With LAK on r2SCAN geometries, we obtain for a Zn atom (bonded to 4 O; 3.32 Å from the defect) at an O vacancy holding one H (charge +1; as H on metal; the missing O was bonded to 1 Ga and 2 Zn; nearest metals Zn at 1.8 Å, Ga at 1.8 Å, Ga at 2.8 Å, Zn at 2.9 Å and Zn at 3.4 Å) in amorphous phase of In-Ga-Zn-O with 1:3:6 cation stoichiometry (remark: such values missed their lab check; a learned potential made the glass) a ⁶⁷Zn NMR quadrupolar coupling parameter C_Q of 18.2 MHz.

Calculations on an O atom (bonded to 2 In and 1 Ga; 3.81 Å from the defect) at an O vacancy holding one H (charge +1; as H on metal; the missing O was bonded to 2 In and 1 Ga; nearest metals In at 1.9 Å, Ga at 2.0 Å, In at 2.5 Å, In at 3.4 Å and In at 3.4 Å) in amorphous In-Ga oxide (In:Ga = 2:1) with HSE06 on r2SCAN geometries (remark: such values missed their lab check; a learned potential made the glass) yield an oxygen-17 quadrupolar coupling C_Q of 3.23 MHz.

With HISS, we obtain for interstitial O near the interface of orthorhombic Hf0.5Zr0.5O2(100) on amorphous SiO2 (1.2 Å into the amorphous SiO2 from interface 1, bonded to 1 O + 1 Si at charge +2, bonded to 1 Hf + 1 Si at charge -2) (remark: one site in one model; includes a wider rearrangement of the stack; the defect moves or rebonds away from this site; its depth differs with its charge; the same calculation in HSE06 missed its lab check) an effective Hubbard correlation energy U of the defect at charge +1 of 1.14 eV and an effective Hubbard correlation energy U of the defect at charge 0 of 0.95 eV.

Calculations on Ga on Al's site next to Si on Al's site in wurtzite AlN (P63mc) (charge -1) with r2SCAN (remark: such values missed their lab check, which had only other elements) yield an initial-state contribution to the Al 2p XPS binding-energy shift from the pristine crystal, averaged over 2 atoms 2.6 Å from the defect centre of -0.34 eV, an initial-state shift in Al 2p core-electron binding energy (ΔCEBE) from its perfect-crystal value, for a single atom 3.7 Å from the defect center of -0.67 eV, an initial-state shift in Al 2p core-electron binding energy (ΔCEBE) from its perfect-crystal value, for a single atom 4.0 Å from the defect center of -0.06 eV, an initial-state contribution to the Al 2p XPS binding-energy shift from the pristine crystal, averaged over 2 atoms 4.4 Å from the defect centre of -0.21 eV and an initial-state contribution to the Al 2p XPS binding-energy shift from the pristine crystal, averaged over 2 atoms 4.6 Å from the defect centre of -0.73 eV.

With r2SCAN ΔSCF on r2SCAN+rVV10 geometries, we obtain for an O atom (in C9H21O3Ti; bonded to C and Ti, and to Ti of the surface; one of 3 alike) of the adsorbed product of the step Ti(OiPr)4 → Ti(OiPr)3* + OiPr* on clean TiN(100) (surface coverage 0.86 nm⁻²) (remark: its lab check passed, but had no case like this; not fully relaxed in its magnetic state; the product may have lower forms; the hole is probably overscreened in this small cell) an O 1s core-level binding energy relative to E_F (calibrated against one experimental peak) of 532.31 eV.

With PBEsol, we obtain for the band of the rock of CH3 bonded to N (the highest in wavenumber of 4 such; one mode per cell) at the reacting site after the step SiMe3(NMe2) → SiMe3* + NMe2* on Mo(110) (clean) (lateral cell size 1.1 nm²) (remark: not checked against measurements; the product may have lower forms) an infrared intensity per cell for polarization perpendicular to the surface of 3.6 km/mol.

With optB88-vdW on rev-vdW-DF2 geometries, we obtain for an ordered monolayer of the phosphonic acid C4H11O3P (R-PO(OH)2 → RPO3* + H2, R = butyl) on unmodified silver (111) (remark: this kind of calculation missed its lab check) a SAM packing density with the lowest energy per adsorbate (3.47 vs 3.97 vs 4.63) of 3.47 molecules/nm².

Calculations on a defect pair of vanadium incorporated on the Si sublattice and a vacant C site in 4H-SiC (P63mc, #186) (C at the h site, Si at the k site, total moment 0 μB for q = -1 and 1 μB for q = -2, metastable geometry for q = -1) with HSE06 (remark: may be a broken-symmetry spin state; a lower electronic state was found; from an extrapolated curve; such barriers missed their lab check, and real ones can be far lower) yield a classical hole capture barrier at charge -2 from the configuration coordinate diagram of 2.27 eV.

Calculations on an F atom (in C4F4; bonded to C; F-C 1.30 Å) of reacted hexafluorobutadiene (split into C4F4 (on O and Zr) and 2 × F (on Zr)) on clean m-ZrO2(-111) (surface coverage 0.75 nm⁻²) with r2SCAN ΔSCF on r2SCAN+rVV10 geometries (remark: not checked against measurements; other products may be lower) yield a shift in F 1s binding energy relative to F–C in gaseous C4F6 at 1.31 Å bond length of -1.46 eV, an initial-state part of the F 1s shift (relative to F bonded to C in gaseous C4F6, F-C 1.31 Å) of 0.15 eV and a final-state (screening) part of the F 1s shift (relative to F bonded to C in gaseous C4F6, F-C 1.31 Å) of -1.61 eV.

Calculations on an O atom (neighbours In at 2.11 Å (which has 5 O), In at 2.16 Å (5 O), In at 2.19 Å (6 O), Zn at 2.19 Å (5 O)) in amorphous phase of In-Ga-Zn-O with 5:1:6 cation stoichiometry (defect-free quenched configuration #5, spectral broadening 1 eV, measured ZnO peak used as the energy calibration standard) with r2SCAN with a full core hole (remark: such values missed their lab check; a learned potential made the glass) yield an E_onset (O K-edge, σ = 0.25 Mb) of 531.81 eV, an O K-edge XAS centroid (528–548 eV) of 538.23 eV, an O K-edge XAS peak position (1st of 2 peaks) of 533.8 eV and an E_peak (O K-edge XAS, 2nd of 2 peaks) of 537.6 eV.

Calculations on a Zn atom (bonded to 4 O; 3.97 Å from the defect) at an O vacancy (charge 0; the missing O was bonded to 1 In and 3 Zn; nearest metals Zn at 1.3 Å, Zn at 1.5 Å, Zn at 2.1 Å, In at 2.6 Å and In at 3.4 Å) in amorphous ternary oxide containing indium and zinc in a mole ratio of 1 to 5 with HSE06 on r2SCAN geometries (remark: such values missed their lab check; a learned potential made the glass; includes a lasting rearrangement of the glass) yield a ⁶⁷Zn NMR quadrupolar coupling parameter C_Q of 23.9 MHz.

Calculations on the Mn-N pair (Mn_Ga–N_i) in GaN (most stable configuration of each charge state) with r2SCAN (remark: not checked against measurements) yield a relaxation volume ΔV_rel of the 0 charge state of 11.0 Å³, a slope of the defect formation energy versus biaxial strain in the (001) plane (tensile positive) for charge state 0 of -250 meV/%, a dE_f/dε for uniaxial stress ∥ [100] (ε > 0 in tension, q = 0, min. over orientations) of -125 meV/% and a rate of change of the formation energy with uniaxial-stress tensile strain along [100], q = 0, highest value over orientations of -3 meV/%.

With HSE06, we obtain for La on Hf's site in HfO2 (Pca21) (charge +1, spin 1, about C1 symmetry, nucleus: Hf with 7 O at 2.02 to 2.30 Å, 5.13 Å from the atom with the most spin, mean of 2 alike) (remark: a lower, rearranged state exists; the defect's images may have set the spin's place; the electron may be partly the host's own) a net spin within the atom's Voronoi cell of -0.012 electrons, a s-orbital spin population in the atom's PAW sphere of -0.001 electrons and a N_d↑ − N_d↓ in the atom's PAW sphere of -0.012 electrons.

Calculations on interstitial oxygen in amorphous indium gallium zinc oxide (In:Ga:Zn = 2:1:1) (net defect charge -1, oxygen forming bonds of 1.94 and 1.98 Å to gallium and 2.29 Å to indium) with r2SCAN (remark: a learned potential made the glass; a lower form of another sort isn't counted) yield a Bader effective charge of that O of -1.06 e.

With rev-vdW-DF2, we obtain for EtCp adsorbed on Si-terminated NiSi2(111) precovered with 15.6 Si per nm² (simulation cell of 1.15 nm² in the surface plane) an adsorbate net charge from Bader charge analysis of -0.61 e, a ΔΦ_ads of -0.54 eV and a largest harmonic frequency of the adsorbed species of 3120 cm-1.

With r2SCAN on HSE06 geometries, we obtain for the La-Y pair (La_Zr–Y_Zr) in HfZrO4 (Pc, #7) (polar orthorhombic phase, alternating Hf/Zr (001) layers, charge state -1, S = 1/2, approximately C1 symmetry) (remark: this charge is never the stable one) a net spin magnetization summed over all Hf sites of -0.01 electrons, a net spin magnetization summed over all La sites of 0.04 electrons, a net spin magnetization summed over all O sites of 0.98 electrons, a net spin magnetization summed over all Y sites of -0.01 electrons and a net spin magnetization summed over all Zr sites of -0.01 electrons.

Calculations on thermal ALD of Ni on Ni(111) cycling Ni(Me-amd)2 (step 1), O2 (step 2) and CH3OH (step 3) (doses: 10 Pa for 2 s then 100 Pa for 10 s then 100 Pa for 10 s, with 5 s purges, Me-amd: N,N'-dimethylacetamidinate) with a mean-field microkinetic model on r2SCAN+rVV10//rev-vdW-DF2 (worse than guessing on published processes) (remark: this model missed its lab check; the model has no sink for the precursor's carbon, so any that stays limits growth; no sign that the precursor is stable; saturation is unsure, as dense layers rebuild the surface) yield an ALD process window, max. temperature (50–400 °C scanned) of 400 °C.

With LAK on r2SCAN geometries, we obtain for MgZnO2 in space group Pmc2₁ doped to 1.3×10²¹ cm⁻³ with Al on the Zn sublattice (6.25% of sites) (ordered alloy phase, periodic dopants in the neutral charge state, undoped r2SCAN lattice vectors, spin-orbit effects omitted) (remark: the same calculation in HSE06 missed its lab check) a theoretical band gap change of the undoped host at the same electron concentration in a jellium background of -0.011 eV, an increase in the absorption threshold energy on adding the same number of electrons to the undoped host in jellium of 1.085 eV, a conductivity effective mass of the undoped host with an equal electron concentration in jellium of 0.504 m₀ and an unscreened Drude plasma energy with the dopants replaced by jellium at the same free-electron density of 1.90 eV.

With transition-state theory on RPBE with PBEsol's prefactor, we obtain for a single Zn adatom at a B step (with a triangular microfacet) of Hf(0001) (remark: the same calculation in r2SCAN+rVV10 missed its lab check on barriers; the program warned about an electronic state) a hop frequency per pathway for crossing the descending step at 25 °C of 3500 s⁻¹, a hop frequency per pathway for crossing the descending step at 100 °C of 220000 s⁻¹, a hop frequency per pathway for crossing the descending step at 250 °C of 2.4e+07 s⁻¹ and a hop frequency per pathway for crossing the descending step at 400 °C of 3.3e+08 s⁻¹.

With HSE06, we obtain for Se on Si's site near the interface of pseudomorphic Si0.75Ge0.25 on Si(001) (2.0 Å from interface 1 into the Si, bonded to 4 Si atoms) (remark: one site in one model; this method missed its lab check) an effective Hubbard correlation energy U of the defect at charge +1 of 0.36 eV.

With r2SCAN+rVV10, we obtain for MoCl5 adsorbed on hydroxylated bixbyite Y2O3(111), with 3.1 bridging OH per nm² (coverage 0.52 per nm², intact) (remark: at best metastable, as a reacted form is lower in r2SCAN+rVV10; a bond of the surface opens) a distortion energy of the surface on adsorption of 2.52 eV, an adsorbate contribution to the deformation energy of 1.95 eV, an interaction energy of the deformed adsorbate and surface of -8.46 eV, a nonlocal dispersion contribution to the adsorption energy of -0.55 eV, a ΔE_ZPE on adsorption of 0.03 eV and a highest adsorbate harmonic frequency of 752 cm-1.

With HSE06-D3(BJ)//r2SCAN+rVV10, we obtain for the reaction Ga(C2H5)3(g) + NH2* → NH(Ga(C2H5)2)* + C2H6(g) (exchange with a surface group; the two bonds swap partners) at a surface In atom on InN(0001) surface with spectator H adatoms away from the reaction site (θ_H = 0.75 ML, neighbouring In site occupied by H, cell area 1.30 nm²) (remark: not checked against measurements; a higher saddle may lie on the way; a lower path may exist; the saddle covers only a later part of the step; the surface rearranged as it relaxed) an E_a (relative to the path's starting point) of 1.90 eV and a transition state energy with respect to the isolated reactants of -0.87 eV.

Calculations on one V atom on free-standing monolayer 1T-PtS2 with one S vacancy in the upper face with HSE06+rVV10 on r2SCAN+rVV10 geometries (remark: the same calculation in r2SCAN+rVV10 missed its lab check) yield a saddle-point energy for permeation relative to the free atom of -2.70 eV.

With optB86b-vdW on r2SCAN geometries, we obtain for Ir incorporated on the Al sublattice (Ir_Al) in NiAl (Pm-3m, #221) (chemical-potential range limited by precipitation of the pure elements or by vacancies forming spontaneously, without other compounds as competing phases) (remark: not checked against measurements) a dissolution energy of Ir from bulk Ir (Ni-rich) of 0.11 eV and a dissolution energy of Ir from bulk Ir (Al-rich) of 1.17 eV.

Calculations on an added F atom (bonded to 1 Si at 1.60 Å; 0.4 Å into the amorphous SiO2 from the Si0.5Ge0.5/SiO2 interface at the channel's upper face) at a Si dangling bond (backed by one Ge, one O and one Si) with added F (charge 0; 0.2 Å into the Si0.5Ge0.5 from the Si0.5Ge0.5/SiO2 interface at the channel's upper face) in a stack of HfO2/SiO2 dielectric stack on the (001) surface of Si0.5Ge0.5 constrained in plane to the Si lattice constant with HSE06 (remark: one small model of the interface; the alloy is an ordered stand-in) yield a q_IAO(F) in the ground state of -0.54 e.

Calculations on atomic Cl on the Ru(10-11) surface (1.5 Cl atoms/nm², most stable site) with rev-vdW-DF2 yield a largest atomic displacement in the host lattice of 0.06 Å and a host-lattice strain energy of 0.06 eV.

Calculations on the reaction Si-O + H2S → Si-SH + H-O of one molecule with one Si-O bond in organosilica glass (SiCOH) with equimolar CH3 and Si (model composition Si22C22O33H66) (a single 1.63 Å bond, picked for its low TS energy, between the attacked Si (bound to 3 O, 1 C) and the leaving O (bound to 2 Si, bond angle 132°)) with rev-vdW-DF2 on r2SCAN+rVV10 geometries (remark: not checked against measurements; the glass is a bond-switching model) yield an E(pre-reaction complex) − E(empty glass) − E(free molecule) of -0.37 eV.

Calculations on the band of the Si-H stretch of SiH bonded to three Si (5 modes per cell) at the reacting site before the step Si-H* + MoOCl4 → Si-MoOCl3* + HCl on Si(100)-(2×1), with one H on each dimer atom (1.2 nm² cell) with r2SCAN+rVV10 yield a minimum harmonic wavenumber among the band's modes of 2153 cm-1, a harmonic frequency ω of the band's highest-frequency mode of 2162 cm-1, a harmonic infrared absorption frequency for surface-normal polarisation of 2161 cm-1 and a harmonic wavenumber for an electric field parallel to the surface of 2154 cm-1.

Calculations on a vacant Si site near the boundary between Si3N4 and a Si(111) substrate (7.0 Å from interface 1 into the Si, bonded to 4 Si atoms) with HSE06 (remark: one site in one model; one charge is only metastable; this method missed its lab check) yield an E_t − E_v (+2/+1), Si of -0.10 eV, an energy from the +2/+1 defect level up to the conduction band minimum of silicon of 1.23 eV, a defect level (+2/+1) above E_V of a-Si3N4 of 1.34 eV, a trap depth below the conduction band of amorphous Si3N4, +2/+1 transition of 3.11 eV, an E_t − E_v (+1/0), Si of -0.07 eV and an energy from the +1/0 defect level up to the conduction band minimum of silicon of 1.20 eV.

Calculations on Ga incorporated on the C sublattice (Ga_C) in Si2CN4 (Aea2, #41) (μ_i = μ_i(pure element) for every species) with rev-vdW-DF2 with HSE06 band edges (remark: not converged with the cell's size; not checked against measurements) yield a defect formation energy at mid-gap of 2.38 eV and a most stable charge state with the Fermi level at midgap of -1 e.

With PBEsol + Landauer transport, we obtain for Al at the Σ9 symmetric tilt GB in fcc Rh with boundary plane (114) and tilt axis [1-10] (dopant on Rh site, 3.26 dopant atoms/nm²) (remark: the same calculation in r2SCAN missed its lab check on pure metals' clean boundaries; may not be converged) a solute-induced increase in specific grain boundary resistance of 0.046 fΩ m², a specific resistance of 0.465 fΩ m², an electron reflection coefficient R (mean) of 52.3 % and a specific Landauer conductance (per unit area) of 1.124 ×10¹⁵ S/m².

Calculations on HfO2:Gd (Pca2₁, 6.25% cation-site substitution, 1.56% of O sites vacant for charge balance) ((001) film, equibiaxial strain -2%, one SQS realization (Hf30Gd2O63), lowest unconstrained path found for polarization switching in 32 f.u.) with HSE06 on r2SCAN+rVV10 geometries (remark: 4f levels left out) yield a theoretical band gap (at the transition state) of 5.11 eV.